Compound, Symmetry, System, Functional, Remark, Result
MnPdCu2, "Pmmn, orthorhombic", -, r²SCAN + spin-orbit coupling, -, "orbital moments (spins along b, Mn) 0.013 μB; orbital moments (spins along b, Pd) 0.014 μB; orbital moments (spins along a, Mn) 0.011 μB; orbital moments (spins along a, Pd) 0.014 μB"
Y6IrGe2, "P-62m, hexagonal", 193Ir Mössbauer effect, r2SCAN meta-GGA, -, quadrupole splitting (Ir) 2.18 mm/s; field gradient Vzz (Ir) 14.2 ×10²¹ V/m²; field gradient's asymmetry (Ir) 0.00
BaPdPtO6, P312, -, r²SCAN shifted to the HSE06 gap, -, direct absorption at 589 nm 14 per μm
amorphous Sb24Se39S21Te16, -, -, r2SCAN meta-GGA, -, static dielectric constant 22.697
Y2Ni3AuGa4, "P-4m2, tetragonal", 197Au Mössbauer effect, r2SCAN meta-GGA, -, quadrupole splitting (Au) -0.13 mm/s; field gradient Vzz (Au) -1.18 ×10²¹ V/m²; field gradient's asymmetry (Au) 0.00
monoclinic ZrO2, P21/c, Ga on Zr's site next to Ga on Zr's site, r2SCAN meta-GGA, -, "lowest energy found relative to the nearest pair (charge -2, 4.56 Å apart) 0.07 eV"
Rb4PuO5, "I4/m, tetragonal", -, r²SCAN shifted to the HSE06 gap, -, onset of direct absorption at 1 per μm 2.87 eV; calculated onset above band gap 0.01 eV; onset of direct absorption at 10 per μm 2.87 eV; direct absorption at 589 nm 0.00 per μm; efficiency of an ideal solar cell 0.5 μm thick by direct absorption 2.7 %
Zr4RhIr2, "R-3m, rhombohedral", 193Ir Mössbauer effect, r2SCAN meta-GGA, -, quadrupole splitting (Ir) 0.42 mm/s; field gradient Vzz (Ir) 2.72 ×10²¹ V/m²; field gradient's asymmetry (Ir) 0.00
α-germanium nitride, -, "Al atom occupying a Ge lattice site, Wyckoff 6c, x = 0.09, y = 0.83, z = 0.3, at equilibrium with the competing phases the host would decompose into", r²SCAN with HSE06 band edges, -, formation energy with Fermi level in mid gap 0.69 eV
Cd5OS4, "I-4m2, tetragonal", -, r²SCAN + spin-orbit coupling, "The undoped crystal's own electrons and holes change the coefficient by 10 μV/K or more up to 10¹⁸ per cm³ at 900 K, and the second set's often at heavier doping and lower temperature too. Those values hang on the gap, and on giving electrons and holes the same relaxation time. r2SCAN usually makes a gap too narrow. HSE06 gives these bands a gap of 1.73 eV", undoped carriers of each sign (600 K) 6e+14 per cm³
tolovkite (IrSbS), P213, -, r2SCAN meta-GGA, -, field gradient Vzz (Ir) -3.56 ×10²¹ V/m²; field gradient's asymmetry (Ir) 0.00; quadrupole coupling size (Ir) 70.3 MHz; highest NQR line (Ir) 35.2 MHz
Li2AuCd2, C2/m, 197Au Mössbauer spectrum, r2SCAN meta-GGA, -, quadrupole splitting (Au) 0.99 mm/s; field gradient Vzz (Au) 9.35 ×10²¹ V/m²; field gradient's asymmetry (Au) 0.00
V3Fe, Fm-3m, -, r2SCAN meta-GGA, -, spin wave stiffness 2640 meV Å²; exchange stiffness 14 pJ/m
RbOsV2O8, "P-1, triclinic", -, r²SCAN shifted to the HSE06 gap, -, refractive index at long wavelengths 2.18; electronic permittivity 4.75; refractive index at 589 nm 2.51; birefringence at long wavelengths 0.215; birefringence at 589 nm 0.738; onset of direct absorption at 1 per μm 2.04 eV
bixbyite scandium oxide, -, "Mn atom occupying a Sc lattice site, defect on 24d at 0.29, 0, 0.25, under the growth conditions where it forms most easily", r²SCAN with HSE06 band edges, -, formation energy with Fermi level in mid gap 0.53 eV
MgIrGa3, "P21/m, monoclinic", -, r2SCAN meta-GGA, -, quadrupole coupling size (Ir) 445 MHz; highest NQR line (Ir) 231 MHz
NdIrSi3, "I4mm, tetragonal", 193Ir Mössbauer effect, r2SCAN meta-GGA, -, quadrupole splitting (Ir) -1.56 mm/s; field gradient Vzz (Ir) -10.1 ×10²¹ V/m²; field gradient's asymmetry (Ir) 0.00
La2Au3Si, "Fmmm, orthorhombic", -, r2SCAN meta-GGA, -, field gradient Vzz (Si) -0.59 ×10²¹ V/m²; field gradient's asymmetry (Si) 0.59
Bi5Ge2O12, C2/m, -, HSE06 hybrid DFT, -, sizes of the largest moments within atomic spheres (O) 0.15 μB; sizes of the largest moments within atomic spheres (Bi) 0.11 μB
Na2BaMn(PO4)2, "P-3m1, trigonal", -, r²SCAN + spin-orbit coupling, -, magnetic anisotropy constant 0.0015 MJ/m³; magnetic anisotropy energy 0.0016 meV per magnetic atom
TiNb3Mn8, Cm, -, r2SCAN meta-GGA, -, energy above hull 33 meV/atom
K3BiF7, "Cm, monoclinic", -, r2SCAN meta-GGA, -, energy above hull 45 meV/atom; cohesive energy 3.69 eV/atom; density 3.79 g/cm³; formation energy with spin-orbit coupling -2.640 eV/atom
Rb6OsF12, R-3, 189Os Mössbauer spectrum, r2SCAN meta-GGA, -, quadrupole coupling (Os) 1.05 mm/s; field gradient Vzz (Os) 1.47 ×10²¹ V/m²; field gradient's asymmetry (Os) 0.00
MgNi11, C2/m, -, r²SCAN + spin-orbit coupling, -, magnetic anisotropy constant 0.051 MJ/m³; magnetic anisotropy energy 0.0037 meV per magnetic atom
Y3Ir2PtIn2Sn, "Amm2, orthorhombic", -, r2SCAN meta-GGA, -, field gradient Vzz (Ir) 34.8 ×10²¹ V/m²; field gradient's asymmetry (Ir) 0.29; quadrupole coupling size (Ir) 687 MHz; highest NQR line (Ir) 348 MHz; field gradient Vzz (Pt) 13.7 ×10²¹ V/m²; field gradient's asymmetry (Pt) 0.30
Ge (germanium), -, substitutional Ga atom adjacent to a substitutional In atom, HSE06 hybrid DFT, -, binding energy (positive if they attract) (Ga_Ge(-1) + In_Ge(-1) + 2 h⁺ → Ga_Ge–In_Ge(0)) -0.07 eV; binding energy (positive if they attract) (Ga_Ge(-1) + In_Ge(-1) + h⁺ → Ga_Ge–In_Ge(-1)) -0.20 eV; binding energy (positive if they attract) (Ga_Ge(-1) + In_Ge(-1) → Ga_Ge–In_Ge(-2)) -0.59 eV
NiPdI4, "C2/m, monoclinic", -, r²SCAN+U+rVV10, -, electron mass (at 11° from c) 0.38 m_e; electron mass (along b) 0.42 m_e; electron mass (at 11° from the normal to the bc plane) 0.99 m_e
Ti3Co2In, "P4/mmm, tetragonal", -, r²SCAN + spin-orbit coupling, -, magnetic anisotropy constant -0.16 MJ/m³; magnetic anisotropy energy -0.046 meV per magnetic atom
NbWIr2, "P4/mmm, tetragonal", -, r2SCAN meta-GGA, -, field gradient Vzz (Ir) 1.31 ×10²¹ V/m²; field gradient's asymmetry (Ir) 0.18; quadrupole coupling size (Ir) 25.8 MHz; highest NQR line (Ir) 13.0 MHz
PtVTe4, P2/m, -, r²SCAN+rVV10, -, field gradient Vzz (Pt) -6.63 ×10²¹ V/m²; field gradient's asymmetry (Pt) 0.60
LaIr2B2N, I4/mmm, -, r2SCAN meta-GGA, -, field gradient Vzz (Ir) 53.2 ×10²¹ V/m²; field gradient's asymmetry (Ir) 0.00
Y2Pt3AuSn4, "P-4m2, tetragonal", 197Au Mössbauer effect, r2SCAN meta-GGA, -, quadrupole splitting (Au) -0.69 mm/s; field gradient Vzz (Au) -6.55 ×10²¹ V/m²; field gradient's asymmetry (Au) 0.00